DFT results

## Cd₄SSe₂Te (space group P3m1), +2% biaxial strain in the (0001) plane
Stillinger-Weber (force field) results
lowest optical-branch frequency at the BZ center (negative for an imaginary mode): 46.07 1/cm

## NiCoMnSi (space group F4̄3m)
SevenNet-l3i5 (machine-learned potential) results
lowest optical-branch frequency at the BZ center (negative for an imaginary mode): 149.1 1/cm

## gamma-CuBr (space group F4̄3m), -0.8% uniaxial strain along [110]
BLYP results
lowest optical-branch frequency at the BZ center (negative for an imaginary mode): 105.7 1/cm

## V₄Mn₃PbO₁₂ (space group Im3̄)
MACE-MPA-0 (machine-learned potential) results
lowest optical-branch frequency at the BZ center (negative for an imaginary mode): -236.0 1/cm

## VAlO₄ (space group P6₃mc)
SevenNet-l3i5 (machine-learned potential) results
lowest optical-branch frequency at the BZ center (negative for an imaginary mode): -34.51 1/cm

## rutile SnO2 (space group P42/mnm), +3.6% biaxial strain in the (001) plane, other dimensions held
rigid-ion Morse (force field) results
lowest optical-branch frequency at the BZ center (negative for an imaginary mode): 162.0 1/cm

## Ru₂NbTa (space group P4/mmm)
DFT (PBE) results
lowest optical-branch frequency at the BZ center (negative for an imaginary mode): 103.5 1/cm

## α-cristobalite SiO₂, -1% uniaxial strain along [001]
SevenNet-l3i5 (machine-learned potential) results
lowest optical-branch frequency at the BZ center (negative for an imaginary mode): 35.94 1/cm